Substitutional S adjacent to substitutional C in Si (charge +1, spin 1/2, about C3v symmetry, nucleus: Si with 4 Si at 2.36 Å, 7.19 Å from the atom with the most spin, mean of 3 alike) was studied in HSE06 (remark: sensitive to the k-mesh; the isotropic part lacks core polarization), where its principal ²⁹Si hyperfine value (smallest in size) equals -2.64 MHz, its principal ²⁹Si hyperfine value (middle in size) equals -2.86 MHz and its principal ²⁹Si hyperfine value (largest in size) equals -5.03 MHz.
The H interstitial adjacent to an Al-on-Si substitution in β-Si₃N₄ (charge -1, spin 1/2, about Cs symmetry, nucleus: Si with 4 N at 1.73 to 1.74 Å, 2.71 Å from the atom with the most spin) was studied in HSE06 (remark: this charge is never the stable one; the isotropic part lacks core polarization), where its principal ²⁹Si hyperfine value (smallest in size) equals -1.24 MHz, its principal ²⁹Si hyperfine value (middle in size) equals -1.44 MHz and its principal ²⁹Si hyperfine value (largest in size) equals -2.71 MHz.